Calculated properties

Crystal, Space group, Theory, Birefringence, Refractive index, expt.
Ag2ZnGeS4, Pmn21, "r2SCAN, of the electrons alone, at long wavelengths", 0.110, 2.515, -
cristobalite-like BPO4, -, "HSE06, of the electrons alone, at long wavelengths", 0.004, 1.566, "size of the birefringence = 0.0052 (at 1014 nm), refractive index = 1.597 (high-cristobalite type, at 589 nm, mean index)"
MgBeSn2P4, I-4, "r2SCAN, of the electrons alone, at long wavelengths", 0.007, 3.031, -
AsPO5, #19, "r2SCAN, of the electrons alone, at long wavelengths", 0.058, 1.760, -
Ga7BN8, #8, "r2SCAN, of the electrons alone, at long wavelengths", 0.031, 2.332, -
delafossite-type CuTaN2, -, "r2SCAN, of the electrons alone, at long wavelengths", 0.405, 3.656, -
tetragonal LaVO4, I41/amd, "r2SCAN, of the electrons alone, at long wavelengths", 0.206, 1.978, -
β-Si3N4, -, "r2SCAN, of the electrons alone, at long wavelengths", 0.020, 2.001, "refractive index = 2.05 (β, at 589 nm, least principal value, depends strongly on additives or impurities)"